* Na₂BSO₄F₃ (space group P1̄): r²SCAN+rVV10 G 19 GPa, Young's modulus (Y) 47 GPa
* NbMn₂ Laves phase: r2SCAN meta-GGA volume per atom 14.7 Å³ per atom
* LaBi3O4Br4 (space group C2/m), (001) surface, slab: large: the study of adsorption in HSE06 (starting from r²SCAN+rVV10's structures) E_ads of CO (HSE06) -0.14 eV
* RaCoO₃ (space group C2/m): r2SCAN meta-GGA (remark: the magnetic order is undecided) largest atomic magnetic moment 0.80 Bohr magnetons, magnetization 0.18 T, energy change from FM to the most stable non-FM ordering 2 meV per magnetic atom
* CrTiO₄ (space group Cmmm): r²SCAN+U volume per atom 10.1 Å³ per atom
* RhSe₂Cl₇ (space group P2₁/c), calcium substituting for rhodium (CaRh): the study of a defect (r²SCAN+rVV10, against HSE06's band edges) energy of formation of the defect with the Fermi energy at the gap centre, in the growth limit that favours it 2.02 eV
* Ti₂Be₂Ga (space group Cmmm), (021) slab: r2SCAN meta-GGA surface energy 2.34 J/m²
* Sc₂C (discandium carbide) (space group P3̄m1): r²SCAN, for its lowest face surface energy 0.97 J/m², workfunction ϕ 3.77 eV